DFT results

According to HISS + transition-state theory with r2SCAN prefactors, oxygen vacancy (V_O) in amorphous indium zinc oxide with In:Zn = 1:5 (150-atom supercell, sample 5) (remark: a learned potential made the glass; not checked against measurements; the highest saddle's energy is only estimated) has a log10 of the defect's diffusivity in cm²/s (at 100 °C, Fermi level at the conduction band minimum, with trapping at charge 0) of -26.6, a log10 of the defect's diffusivity in cm²/s (at 200 °C, Fermi level at the conduction band minimum, with trapping at charge 0) of -20.9, a log10 of the defect's diffusivity in cm²/s (at 300 °C, Fermi level at the conduction band minimum, with trapping at charge 0) of -17.2 and a log10 of the defect's diffusivity in cm²/s (at 400 °C, Fermi level at the conduction band minimum, with trapping at charge 0) of -14.6. According to hybrid DFT (HSE06), O interstitial defect in amorphous InGaZnO$_4$ (at a site where it rests at charge 0 as a peroxide ion, with O bonded to Ga at 1.99 Å, Zn at 2.06 Å, In at 2.30 Å, and O bonded to Zn at 1.99 Å, Zn at 2.20 Å) (remark: a learned potential made the glass; not checked against measurements, and a related check on crystals missed; a single hole may be bound too weakly; one site in one model) has a transition level below conduction band (0/-1) of 1.05 eV, a transition level below conduction band (-1/-2) of 1.58 eV, a transition level above valence band (0/-1) of 1.34 eV and a transition level above valence band (-1/-2) of 0.80 eV. According to HISS, the hydrogen interstitial (H_i) in the vicinity of the Al$_2$O$_3$–4H-SiC(0001) interface (4.9 Å into the amorphous Al2O3 from interface 1, the Si face, (0001), of 4H-SiC against Al2O3, bonded to 1 O at charge +1, bonded to 2 Al at charge -1) (remark: one site in one model; shallow levels aren't counted; its depth differs with its charge) has a stable charge with the Fermi level at the VBM of 4H-SiC of 1 e and a stable charge with the Fermi level at the CBM of 4H-SiC of -1 e. According to ωB97M-V/SMD//B3LYP-D4, HF/H$_3$PO$_4$-induced Si–O scission in Si(OH)$_2$F-OSi(OH)$_3$ (a cluster mimicking SiO$_2$) in aqueous medium (1 M pre-complexed etchant, +3 explicit H2O, associative route) (remark: this method missed its lab check) has a Gibbs energy of the reactant complex relative to the separated reactants (25 °C) of 22.9 kJ/mol, a Gibbs energy of the first transition state relative to the separated reactants (Si-F forms and H transfer, 25 °C) of 43.4 kJ/mol, a Gibbs energy of the first intermediate relative to the separated reactants (adduct, 25 °C) of 23.8 kJ/mol, a Gibbs energy of the second transition state relative to the separated reactants (H transfer, 25 °C) of 47.7 kJ/mol, a Gibbs energy of the second intermediate relative to the separated reactants (adduct, 25 °C) of 44.5 kJ/mol and a Gibbs energy of the product complex relative to the separated reactants (25 °C) of 12.1 kJ/mol. At the rev-vdW-DF2//r2SCAN+rVV10 level, EtOH adsorbed on α-cristobalite SiO2(101) with 4.9 F per nm² (non-dissociative adsorption, θ = 0.61 nm⁻²) (remark: not checked against measurements) shows an adsorption energy (negative if bound) of -0.40 eV. At the DFT (r2SCAN) level, an interstitial oxygen atom (O$_{\mathrm{i}}$) in gallium monoarsenide (charge -2, atom: As with 4 Ga at 2.42 to 2.45 Å and 1 O at 2.97 Å, 3.0 Å from the defect) shows a Bader charge of As (ground state) of -0.67 e and a change in the Bader charge of As (from the perfect crystal) of 0.00 e. According to PBE0-D3(BJ)//ωB97X-D3(BJ), the gas-phase ion-pair formation e⁻ + Nb(OEt)4 → Nb(OEt)3⁺ + OEt⁻ + e⁻ (remark: not checked against measurements) has a thermochemical threshold energy at 0 K of 7.76 eV. According to PBEsol on r2SCAN+rVV10 geometries, an isolated slab with 5 metal-atom layers built from bulk antipolar Pbca Hf$_{0.5}$Zr$_{0.5}$O$_2$ in the (211) orientation (4 H$_2$O adsorbed on each side of the slab per 90 Å² cell, Hf and Zr on alternating planes, indexed to a 10.0 × 5.2 × 5.1 Å bulk cell) (remark: the same calculation in r2SCAN+rVV10 missed its lab check) has a surface energy (mean of both faces, relative to the crystal and free H2O at 0 K) of 0.3 J/m2 and an energy change from the bare film (per H2O taken up, negative if favorable) of -1.343 eV. At the hybrid DFT (HSE06) level, a phosphorus-on-gallium antisite (P$_{\mathrm{Ga}}$) in gallium monophosphide (ground-state configuration in each charge state) (remark: not checked against measurements) shows an isotropic principal value of the elastic dipole (positive if it expands the crystal) (charge +2, Fermi level at the valence band top) of -1.1 eV. According to PBE0-D3(BJ)//ωB97X-D3(BJ), the gas-phase oxidative addition RhCl(CO)2 + H2O → RhH(OH)Cl(CO)2 (remark: the same calculation in ωB97M-V missed its lab check on activation energies) has an activation enthalpy at 298 K (from separated reactants, singlet path) of 71.0 kJ/mol. At the RPBE//r2SCAN+rVV10 level, the etch step (*Si)2(*SiCl)Si• + Br2(g) → (*Si)2(*SiCl)SiBr + Br(g) (the dangling bond taking Br from Br2) on dimer-reconstructed Si(100)-(2×1) surface with each dimer atom capped by one Cl (1.18 nm² surface cell) (remark: not checked against measurements; without the halogen atom's spin-orbit coupling) shows a reaction energy (from the separated reactants to the separated products) of -0.93 eV and a reaction energy (from the separated reactants to the adsorbed products, before desorption) of -1.04 eV. According to r2SCAN+rVV10//rev-vdW-DF2, the reaction CHCHCH2O* → CCHCH2O* + H* on Co(0001) (remark: the same calculation in rev-vdW-DF2 missed its lab check) has an activation barrier from the adsorbed reactant of 0.24 eV. At the hybrid DFT (HSE06) level, a bromine substitutional on oxygen (Br$_{\mathrm{O}}$) in α-aluminum(III) oxide (net magnetization 1 μB (q = +2), 0 μB (q = +1), metastable geometry for q = +2) (remark: one charge is never the lowest (negative U); such barriers missed their lab check, and real ones can be far lower) shows a classical capture barrier from the configuration-coordinate curves (hole capture at charge +1) of 0.19 eV. At the r2SCAN ΔSCF level, a rhodium substitutional on hafnium (Rh$_{\mathrm{Hf}}$) in monoclinic hafnium(IV) oxide (P2$_1$/c) (charge -1, atom: Hf with 7 O at 2.06 to 2.24 Å, 3.8 Å from the defect) (remark: such values missed their lab check, which had only other elements; the frozen core may make Hf's shifts 10 to 20% too large) shows a core-level Hf 4f binding-energy shift (relative to the perfect crystal) of -0.42 eV, an initial-state part of the Hf 4f shift (relative to the perfect crystal) of -0.39 eV and a final-state (screening) part of the Hf 4f shift (relative to the perfect crystal) of -0.03 eV. At the optB88-vdW//rev-vdW-DF2 level, the reaction CH* → C* + H* on Ru/Si-terminated CsCl-type RuSi(110) (remark: not checked against measurements) shows a reaction energy (each species adsorbed separately) of 0.44 eV. At the scalar-relativistic LDA level, an isolated pair of neutral Mg and Se atoms (lowest electronic state found, classical scattering by the repulsive part of the potential, by centre-of-mass energy) (remark: not checked against measurements) shows a momentum-transfer cross section (at 100 eV) of 3.11 Å², a momentum-transfer cross section (at 300 eV) of 1.80 Å², a momentum-transfer cross section (at 1000 eV) of 0.901 Å² and a momentum-transfer cross section (at 3000 eV) of 0.412 Å². At the r2SCAN ΔSCF level, an O atom (neighbours In at 2.11 Å (which has 6 O), In at 2.11 Å (6 O), In at 2.16 Å (6 O), In at 2.35 Å (6 O)) in In$_2$O$_3$ with an amorphous structure (quenched sample no. 4, free of defects) (remark: not checked against measurements; a learned potential made the glass) shows a core-level O 1s binding-energy shift (relative to its element's mean in the defect-free film) of 0.06 eV. According to PBEsol at r2SCAN's lattice, a nitrogen–silicon defect pair (N$_{\mathrm{i}}$–Si$_{\mathrm{Ga}}$) in gallium mononitride (charge 0, Cs symmetry, local vibrational mode: the 3rd highest of 11, mostly of atoms other than the defect's N and Si) has a harmonic wavenumber of 833 cm-1. At the DFT (r2SCAN) level, an O atom (bonded to 1 In, 1 Ga and 1 Zn; 3.31 Å from the defect) at interstitial H (charge -1; as H on metal; nearest metals Zn at 1.8 Å, In at 1.9 Å, Zn at 2.9 Å, Ga at 3.0 Å and Zn at 3.2 Å) in amorphous In-Ga-Zn oxide (In:Ga:Zn = 1:1:2) (remark: not checked against measurements; a learned potential made the glass; usually not the lowest form at this charge; without the cell's charged background, about 0.2 eV higher per unit of positive charge; with the core hole its sign may differ) shows an initial-state O 1s binding-energy shift (relative to its element's mean in the defect-free film) of -0.28 eV and an initial-state O 1s binding-energy shift (relative to the same atom without the defect) of -0.06 eV. According to r2SCAN+rVV10//rev-vdW-DF2, *SiCl$_4$ → *SiCl$_3$ + *Cl on the Co/Si-terminated CoSi(100) facet (remark: the same calculation in rev-vdW-DF2 missed its lab check; the slab's lower magnetic state isn't used) has an activation barrier from the adsorbed reactant of 0.64 eV and an energy of the transition state relative to the gas-phase reactant of -0.10 eV. At the PW6B95-D3(BJ)//ωB97X-D3(BJ) level, the reactant complex for gas-phase abstraction from AlH(CH$_3$)$_2$ by OH to give AlH(CH$_2$)(CH$_3$) and H$_2$O (doublet state) (remark: not checked against measurements) shows an enthalpy at 298 K relative to the separated reactants of -222.3 kJ/mol. At the r2SCAN+rVV10 level, antipolar orthorhombic Pbca HfO$_2$ with a barium cation fraction of 6.25% and a compensating oxygen-vacancy concentration of 3.12% of O sites (σ = 0, single SQS configuration, Hf$_{30}$Ba$_2$O$_{62}$) shows a mean Bader charge of Ba of 1.53 e, a mean Bader charge of Hf of 2.72 e and a mean Bader charge of O of -1.36 e. According to rev-vdW-DF2, gaseous BiI3 in the saturated vapor over solid BiI3 (layered structure, space group R-3, 2 formula units per primitive cell) (remark: this method missed its lab check on differences between like compounds; melting and decomposition are ignored; this functional's sublimation energies depend on the pseudopotentials) has a mole fraction (at the temperature where the vapor pressure is 1 Torr) of 1. At the PBE0-D3(BJ) on r2SCAN+rVV10 geometries level, the reaction Hf-N + HF → Hf-F + H-N of one molecule with one Hf-N bond in amorphous Hf2Si2O5N2 (lowest found in a search over such bonds) (remark: the same calculation in r2SCAN+rVV10 missed its lab check on reaction energies; a learned potential made the glass; the search is unsure in glasses with a metal; the attacked bond doesn't fully break) shows a reaction energy (from the free gas and the empty glass, negative if favourable) of -1.95 eV. At the transition-state theory on rev-vdW-DF2//r2SCAN+rVV10 level, MoO2Cl2 adsorbed on a full inhibitor layer of butylamine (bound by BuNH2 → C4H11N*; 1.7 per nm²), less one molecule per cell, on a-Si$_3$N$_4$ surface bearing 4.3 NH$_2$ groups and 4.3 NH groups per nm² (1.16 nm² supercell) (remark: not checked against measurements; one patch of a glass that a learned potential made; the slab has a lower form; with estimated vibrations) shows a Arrhenius activation energy of molecular desorption (400 °C) of 1.34 eV, a log10 of the rate constant of molecular desorption in s⁻¹ (250 °C) of 4.4, a log10 of the rate constant of molecular desorption in s⁻¹ (400 °C) of 7.3 and a log10 of the rate constant of molecular desorption in s⁻¹ (550 °C) of 9.1. At the HISS level, the H$_2$ interstitial in amorphous Ga-Zn oxide with a cation ratio of Ga:Zn = 1:5 (sites beside voids, averaged) (remark: a learned potential made the glass; not checked against measurements) shows a lowest single-hop barrier (charge 0, from H2 to one H on metal and a hydroxyl) of 0.62 eV and a lowest single-hop barrier (charge 0, H2 moves to another place) of 0.83 eV. At the r2SCAN + Boltzmann transport with electron-phonon scattering level, rock-salt lanthanum monosulphide (remark: this method missed its lab check; without dispersion, so weakly bound layers or chains may lie too far apart) shows a phonon-limited resistivity at 295 K of 17.4 μΩ cm and an electron mean free path at 295 K, as ρλ over the phonon-limited resistivity of 6.55 nm. According to harmonic transition-state theory on rev-vdW-DF2, the reaction Ru(chd)(CO)3* → Ru(cyclo[CH2CHCHCHCHCH])(CO)3* + H* on Ru(0001) precovered with 3.8 NH per nm² (1.59 nm² cell, chd: 1,3-cyclohexadiene) (remark: this method missed its lab check on clean surfaces' barriers; may be too fast, as any rise to the separated fragments isn't counted) has a log10 of the forward rate constant in s⁻¹ (200 °C) of 8.5, a log10 of the forward rate constant in s⁻¹ (300 °C) of 9.4, a log10 of the forward rate constant in s⁻¹ (400 °C) of 10.1 and a log10 of the reaction probability per collision from the gas (300 °C, if the layer doesn't block it) of 0.0. According to r2SCAN+rVV10//rev-vdW-DF2, the dissociation of adsorbed CH$_3$CH$_2$C(C)O into adsorbed CH$_3$CHC(C)O and H on Mo(321) (remark: not checked against measurements) has a reaction energy (each species adsorbed separately) of -0.33 eV. At the LAK + Boltzmann transport with a constant mean free path level, RuAl$_6$ intermetallic (Cmcm) (at the r2SCAN equilibrium geometry, lattice constants ordered b < a < c) (remark: not checked against measurements) shows a transverse orbital magnetoresistance Δρ/ρ (averaged over three axes, with field times mean free path at 100 T nm) of 3.7 %, a transverse orbital magnetoresistance Δρ/ρ (averaged over three axes, with field times mean free path at 1000 T nm) of 110 %, a longitudinal orbital magnetoresistance Δρ/ρ (averaged over three axes, with field times mean free path at 100 T nm) of 2.0 % and a longitudinal orbital magnetoresistance Δρ/ρ (averaged over three axes, with field times mean free path at 1000 T nm) of 23 %. At the PBE0-D3(BJ)//ωB97X-D3(BJ) level, the gas-phase dissociative ionization e⁻ + SiCpH2 → SiH2⁺ + Cp + 2 e⁻ (remark: not checked against measurements) shows a thermochemical threshold energy at 0 K of 11.15 eV. According to RPBE + transition-state theory with a kT/h prefactor, an Al dangling bond (backed by three N) near the interface of Si3N4 on the polar faces of Al0.25Ga0.75N (0.7 Å into the Al0.25Ga0.75N from interface 1, the metal face, (0001), of Al0.25Ga0.75N against Si3N4, total charge 0, reaction: Al-H + H′2 → Al-H′ + HH′) (remark: one path at one site in one model; more than one step, with one saddle converged; not checked against measurements) has a log10 of the zero-point-corrected forward rate per second (at 125 °C) of 1.5, a log10 of the zero-point-corrected forward rate per second (at 400 °C) of 6.4, a log10 of the zero-point-corrected reverse rate per second (at 125 °C) of 1.5 and a log10 of the zero-point-corrected reverse rate per second (at 400 °C) of 6.4.